r2SCAN+rVV10 predicts that the reaction GaH(g) → GaH* (adsorption of a growth species) on H-covered InN(0001)-2×2 with N adatoms (1.30 nm² cell) (remark: not checked against measurements; a bond of the slab itself opens) has an adsorption energy Ead (more negative means stronger binding) of -2.70 eV.
BEEF-vdW on rescaled rev-vdW-DF2 geometries gives the Cl adatom on the Al-terminated Al3Ti(110) surface (chlorine in the energetically favored site, area density 1.4 nm⁻²) (remark: the same calculation in rev-vdW-DF2 missed its lab check on pure metals) an E_ads of Cl vs. HCl(g) − ½ H2(g), negative if exothermic of -1.31 eV.